- bixbyite In₂O₃ (Ia3̄), point defect Au_{In}, charge +2, on the In site with 6 O at 2.18 Å, atom: In with 6 O at 2.11 to 2.29 Å, 3.4 Å from the defect: DFT (r2SCAN) Bader charge of In (ground state) 1.93 e, change in the Bader charge of In (from the perfect crystal) 0.00 e